First-principles data

MS0 run on AlPd (P213, No. 198) finished: near-Fermi-level density of states (DOS, window half-width ≈ 0.4 eV) = 0.260 states/eV per atom